DFT results

According to HSE06 (relaxed in HSE06), V_O in low-density a-InGaZnO4 (5.24 g/cm³) (168-atom sample no. 3) (remark: a learned potential made the glass; not checked against measurements; the RPA puts such levels lower in energy; corrected for the glass's own relaxation) has a transition level below conduction band (+2/0, between each charge's most stable site) of -0.09 eV.
According to HISS, a single N-for-O substitution in an amorphous oxide with cation composition In:Ga:Zn = 4:2:3 (mean over sites) (remark: a learned potential made the glass; not checked against measurements, and a related check on crystals missed) has a transition level below conduction band (+1/-1) of 1.15 eV and a transition level above valence band (+1/-1) of 1.98 eV.
At the r2SCAN+rVV10 level, substitutional C at the B site with an adjacent H adatom in a freestanding h-BN monolayer (remark: the same atoms are lower as another defect; the conduction band edge is a weakly bound state; such values missed their lab check) shows a transition level below conduction band (+2/0) of 6.19 eV.
According to DFT-r2SCAN, a single N-for-O substitution in an amorphous oxide with cation composition In:Ga:Zn = 3:1:1 (at an O site originally bonded to In at 2.03 Å, In at 2.06 Å, In at 2.09 Å) (remark: a learned potential made the glass; not checked against measurements, and a related check on crystals missed; a single hole may be bound too weakly; one site in one model) has a transition level below conduction band (+1/0) of 0.12 eV, a transition level below conduction band (0/-1) of -0.05 eV, a transition level above valence band (+1/0) of 0.94 eV and a transition level above valence band (0/-1) of 1.12 eV.
According to DFT-HSE06, interstitial O in amorphous Ga-Zn oxide (Ga:Zn = 5:1) (at a site where it rests at charge 0 as a peroxide ion, with O bonded to Ga at 1.90 Å, Ga at 2.23 Å, Zn at 2.36 Å, and O bonded to Ga at 1.96 Å, Ga at 2.08 Å) (remark: a learned potential made the glass; not checked against measurements, and a related check on crystals missed; a single hole may be bound too weakly; one site in one model) has a transition level below conduction band (0/-1) of 1.46 eV, a transition level below conduction band (-1/-2) of 2.18 eV, a transition level above valence band (0/-1) of 2.17 eV and a transition level above valence band (-1/-2) of 1.45 eV.
According to DD-PBE0, O-site N in amorphous Ga-Zn mixed oxide ([Ga]:[Zn] = 1:1) (at an O site originally bonded to Ga at 1.79 Å, Zn at 1.90 Å, Zn at 1.95 Å) (remark: a learned potential made the glass; not checked against measurements, and a related check on crystals missed; one site in one model; includes a lasting rearrangement of the glass) has a transition level below conduction band (+1/-1) of 1.72 eV and a transition level above valence band (+1/-1) of 2.39 eV.
According to DFT-r2SCAN, N on O's site in amorphous Ga2O3 (at an O site originally bonded to Ga at 1.90 Å, Ga at 1.90 Å, Ga at 1.98 Å) (remark: a learned potential made the glass; not checked against measurements, and a related check on crystals missed; a single hole may be bound too weakly; one site in one model) has a transition level below conduction band (+1/0) of 2.18 eV, a transition level below conduction band (0/-1) of 1.40 eV, a transition level above valence band (+1/0) of 0.34 eV and a transition level above valence band (0/-1) of 1.12 eV.
At the HSE06 (relaxed in HSE06) level, interstitial O2 in a-InGaZnO with In:Ga:Zn = 1:4:1 (at a site beside a void where it rests at charge 0 as a triplet O2 molecule, with O bonded to Zn at 2.37 Å, and O bonded to Zn at 2.50 Å) (remark: a learned potential made the glass; not checked against measurements, and a related check on crystals missed; one site in one model) shows a transition level below conduction band (0/-2) of 0.68 eV, a transition level below conduction band (0/-1) of 1.03 eV and a transition level below conduction band (-1/-2) of 0.32 eV.
According to HISS, interstitial O in amorphous In-Ga-O with an In/Ga atomic ratio of 1/5 (at a site where it rests at charge 0 as a peroxide ion, with O bonded to Ga at 1.96 Å, Ga at 1.98 Å, and O bonded to In at 2.06 Å, In at 2.26 Å) (remark: a learned potential made the glass; not checked against measurements, and a related check on crystals missed; a single hole may be bound too weakly; one site in one model) has a transition level below conduction band (0/-1) of 1.34 eV, a transition level below conduction band (-1/-2) of 2.45 eV, a transition level above valence band (0/-1) of 2.71 eV and a transition level above valence band (-1/-2) of 1.60 eV.
At the DFT-r2SCAN level, N on O's site in amorphous Ga-Zn oxide (Ga:Zn = 2:1) (at an O site originally bonded to Ga at 1.82 Å, Ga at 1.84 Å, Zn at 1.95 Å) (remark: a learned potential made the glass; not checked against measurements, and a related check on crystals missed; the RPA puts such levels lower in energy; one site in one model) shows a transition level below conduction band (+1/-1) of 1.04 eV.
At the HISS level, O-site Cl in amorphous In-Ga mixed oxide ([In]:[Ga] = 3:1) (at an O site originally bonded to Ga at 1.81 Å, Ga at 1.99 Å, In at 2.10 Å) (remark: a learned potential made the glass; not checked against measurements; one site in one model; the ion has left its site, so it's more like an interstitial near a neutral vacancy) shows a transition level below conduction band (+1/-1) of -0.12 eV.
According to DFT-r2SCAN, F on O's site in amorphous In-Ga oxide (In:Ga = 1:2) (at an O site originally bonded to Ga at 1.88 Å, Ga at 1.91 Å, Ga at 1.95 Å) (remark: a learned potential made the glass; not checked against measurements; one site in one model; in a larger cell the conduction band may take its electrons) has a transition level below conduction band (+1/-1) of -1.04 eV.
At the DFT-HSE06 level, interstitial H in amorphous In-Zn-O with an In/Zn atomic ratio of 1/3 (153-atom sample no. 3) (remark: a learned potential made the glass; not checked against measurements; the RPA puts such levels lower in energy) shows a transition level below conduction band (+1/-1, between each charge's most stable site, counting only the hydride at -1) of -1.30 eV and a transition level below conduction band (+1/-1, between each charge's most stable site) of -1.20 eV.
According to HISS, a single F-for-O substitution in an amorphous oxide with cation composition In:Ga:Zn = 3:1:2 (at an O site originally bonded to Zn at 1.94 Å, Ga at 1.95 Å, Zn at 2.06 Å, In at 2.24 Å) (remark: a learned potential made the glass; not checked against measurements; one site in one model; may include the glass's own relaxation; includes a lasting rearrangement of the glass) has a transition level below conduction band (+1/-1) of -1.19 eV.
According to HSE06 (relaxed in HSE06), interstitial O in amorphous In-Ga-O with an In/Ga atomic ratio of 2/1 (at a site where it rests at charge 0 as a peroxide ion, with O bonded to In at 2.12 Å, In at 2.19 Å, and O bonded to In at 2.22 Å, In at 2.25 Å, In at 2.35 Å) (remark: a learned potential made the glass; not checked against measurements, and a related check on crystals missed; the RPA puts such levels lower in energy; one site in one model) has a transition level below conduction band (0/-2) of 0.79 eV.
According to DD-PBE0, N on O's site in amorphous In-Zn oxide (In:Zn = 5:1) (at an O site originally bonded to In at 2.04 Å, In at 2.11 Å, In at 2.15 Å) (remark: a learned potential made the glass; not checked against measurements, and a related check on crystals missed; one site in one model) has a transition level below conduction band (+1/-1) of 0.86 eV and a transition level above valence band (+1/-1) of 1.52 eV.
According to HSE06 (relaxed in HSE06), interstitial oxygen in amorphous indium gallium zinc oxide (In:Ga:Zn = 1:1:2) (at a site where it rests at charge 0 as a peroxide ion, with O bonded to Zn at 1.96 Å, In at 2.16 Å, and O bonded to Zn at 2.00 Å, Zn at 2.25 Å) (remark: a learned potential made the glass; not checked against measurements, and a related check on crystals missed; the RPA puts such levels lower in energy; one site in one model) has a transition level below conduction band (0/-2) of 0.85 eV.
At the HISS level, O-site N in amorphous In-Zn mixed oxide ([In]:[Zn] = 1:1) (at an O site originally bonded to Zn at 1.87 Å, Zn at 1.95 Å, In at 2.03 Å) (remark: a learned potential made the glass; not checked against measurements, and a related check on crystals missed; one site in one model) shows a transition level below conduction band (+1/-1) of 0.85 eV and a transition level above valence band (+1/-1) of 2.11 eV.
According to DD-PBE0, Cl on O's site in amorphous In-Ga-Zn oxide (In:Ga:Zn = 2:1:1) (at an O site originally bonded to In at 2.02 Å, In at 2.06 Å, In at 2.12 Å) (remark: a learned potential made the glass; not checked against measurements; one site in one model; the ion has left its site, so it's more like an interstitial near a neutral vacancy) has a transition level below conduction band (+1/-1) of -0.06 eV.
According to DFT-r2SCAN, substitutional N at the O site in amorphous In2O3 (at an O site originally bonded to In at 2.06 Å, In at 2.08 Å, In at 2.19 Å, In at 2.24 Å) (remark: a learned potential made the glass; not checked against measurements, and a related check on crystals missed; a single hole may be bound too weakly; one site in one model) has a transition level below conduction band (+1/0) of 0.45 eV, a transition level below conduction band (0/-1) of 0.33 eV, a transition level above valence band (+1/0) of 0.69 eV and a transition level above valence band (0/-1) of 0.81 eV.
According to HSE06 (relaxed in HSE06), a single N-for-O substitution in an amorphous oxide with cation composition In:Ga:Zn = 5:1:6 (at an O site originally bonded to Ga at 1.82 Å, In at 2.15 Å, In at 2.16 Å) (remark: a learned potential made the glass; not checked against measurements, and a related check on crystals missed; the RPA puts such levels lower in energy; one site in one model; may include the glass's own relaxation) has a transition level below conduction band (+1/-1) of 0.18 eV.
According to DFT-HSE06, interstitial oxygen in amorphous indium gallium zinc oxide (In:Ga:Zn = 2:1:2) (at a site where it rests at charge 0 as a peroxide ion, with O bonded to Zn at 2.00 Å, In at 2.14 Å, and O bonded to Zn at 1.93 Å, In at 2.27 Å) (remark: a learned potential made the glass; not checked against measurements, and a related check on crystals missed; a single hole may be bound too weakly; one site in one model) has a transition level below conduction band (0/-1) of -0.09 eV, a transition level below conduction band (-1/-2) of 0.79 eV, a transition level above valence band (0/-1) of 2.41 eV and a transition level above valence band (-1/-2) of 1.52 eV.
According to DFT-HSE06, an O vacancy in amorphous In-Ga-Zn oxide (In:Ga:Zn = 2:3:1) (174-atom sample no. 5) (remark: a learned potential made the glass; not checked against measurements; the RPA puts such levels lower in energy) has a transition level below conduction band (+2/0, between each charge's most stable site) of -0.31 eV.
According to DFT-r2SCAN, interstitial O in amorphous In-Ga-O with an In/Ga atomic ratio of 1/1 (at a site where it rests at charge 0 as a peroxide ion, with O bonded to Ga at 2.00 Å, In at 2.16 Å, and O bonded to In at 2.22 Å, In at 2.34 Å, In at 2.53 Å) (remark: a learned potential made the glass; not checked against measurements, and a related check on crystals missed; the RPA puts such levels lower in energy; one site in one model) has a transition level below conduction band (0/-2) of 0.66 eV.
At the DFT-HSE06 level, interstitial oxygen in amorphous indium gallium zinc oxide (In:Ga:Zn = 1:3:2) (at a site where it rests at charge 0 as a peroxide ion, with O bonded to Ga at 1.96 Å, Zn at 2.13 Å, and O bonded to Ga at 1.94 Å, Ga at 2.19 Å) (remark: a learned potential made the glass; not checked against measurements, and a related check on crystals missed; the RPA puts such levels lower in energy; one site in one model) shows a transition level below conduction band (0/-2) of 1.06 eV.
According to DFT-r2SCAN, N on O's site in amorphous In-Zn oxide (In:Zn = 1:2) (at an O site originally bonded to Zn at 1.93 Å, Zn at 2.07 Å, Zn at 2.07 Å, Zn at 2.15 Å, Zn at 2.16 Å) (remark: a learned potential made the glass; not checked against measurements, and a related check on crystals missed; a single hole may be bound too weakly; one site in one model) has a transition level below conduction band (+1/0) of 0.65 eV, a transition level below conduction band (0/-1) of 0.39 eV, a transition level above valence band (+1/0) of 0.26 eV and a transition level above valence band (0/-1) of 0.52 eV.
According to HISS, oxygen vacancy in amorphous indium–gallium–zinc oxide (In:Ga:Zn atomic ratio 3:2:1) (174-atom sample no. 7) (remark: a learned potential made the glass; not checked against measurements) has a transition level below conduction band (+2/0, between each charge's most stable site) of 0.10 eV.